DFT results

At the DD-RSH-CAM level, Ti substituting for Sc (site 1 of 2) in ScGaO3 (R3) (1 in 8) shows a theoretical E_LUMO − E_HOMO of 4.507 eV, a total magnetic moment per cell of 1 Bohr magnetons and a highest spin moment of any atom of 0.747 Bohr magnetons.
According to HSE06 hybrid DFT, P substituting for N (site 1 of 4) in GaAl2N3 (C2/m) (1 in 18) has a substitutional energy of 5.28 eV.
According to HSE06 hybrid DFT, a (100)-oriented surface of B2 N1 P1 (Pmn21) (4.3 Å film) has an EA of 4.78 eV.
At the DFT (PBEsol) level, the (010) surface of Ca2RuSi2 (C2/m) (8.5 Å film) shows a D(E) averaged from about 0.2 eV below to about 0.2 eV above EF of 0.497 states/eV per atom.
According to r2SCAN meta-GGA, a neutral S vacancy in As4 Ge1 S3 Y8 (R-3m) (32-atom cell, from the pure elements) has an energy of formation of 5.18 eV.
According to PET-OMat-S (machine-learned potential), HfV3Bi2 (Cmcm) has an incompressibility of 75 GPa.
According to r2SCAN meta-GGA, a (10-10) film of Ag2CrO2 (about 10 Å thick, with Au for the outermost Ag) has a D(E) averaged from about 0.2 eV below to about 0.2 eV above EF of 0.242 states/eV per atom, a near-EF spin polarization of 63.20 % and a highest spin moment of any atom of 2.506 Bohr magnetons.
At the DFT-LDA level, a neutral Pt interstitial in MgPt2Ga (P63/mmc) (32-atom cell) shows a D(E) averaged from about 0.4 eV below to about 0.4 eV above EF of 0.362 states/eV per atom.